Task: estimate the r2SCAN meta-GGA result for boron substituting for silicon at the Σ5 (310)[001] symmetric tilt grain boundary in fluorite NiSi<sub>2</sub> (most open Si substitutional site, solute coverage 1/0.92 nm⁻²) (remark: not checked against measurements).
Answer: bulk-to-segregation-site energy difference for the solute, substitutional in bulk NiSi<sub>2</sub> as reference (negative = exothermic segregation) -0.98 eV